Simulation summary

We ran Stillinger-Weber (force field) on Cd2SSe (R3m) (R3m order with 38% unlike pairs) and found that its total energy minus that of the R3m configuration in which 25% of pairs are unlike is 0.001 meV/atom.
We ran DFT (PBEsol) on rhombohedral GaAl2B2N5 (No. 160) (ordered, space group R3m, 12% unlike pairs) and found that its total energy minus that of the R3m configuration in which 25% of pairs are unlike is -4.913 meV/atom.